Simulation summary

| formula | method | remark | result |
|---|---|---|---|
| Co(0001) deposited on TaN(001) (rock salt structure) | r2SCAN+rVV10 | this method failed its lab check | wetting angle θ 72 degrees |
| Na(110) deposited on TaN(001) (rock salt structure) | r2SCAN+rVV10 | - | wetting angle θ 0 degrees; separation between the metal and substrate slabs 2.36 Å |
| Co(0001) on LiAlO2(100) (γ-LiAlO2 structure) | r2SCAN+rVV10 | this method failed a lab check: a work of adhesion's change between two substrates | wetting angle θ 143 degrees |
| Pt(111) on TiO2(100) (rutile structure) | r2SCAN+rVV10 | this method failed a lab check: a work of adhesion's change between two substrates | wetting angle θ 134 degrees |
| Cr(110) deposited on TaN(001) (rock salt structure) | r2SCAN+rVV10 | - | wetting angle θ 86 degrees; separation between the metal and substrate slabs 2.26 Å |
| CuPd(110) deposited on TaN(001) (rock salt structure) | r2SCAN+rVV10 | - | wetting angle θ 61 degrees; separation between the metal and substrate slabs 2.13 Å |
| Sc(0001) deposited on TaN(001) (rock salt structure) | r2SCAN+rVV10 | this method failed its lab check | wetting angle θ 0 degrees |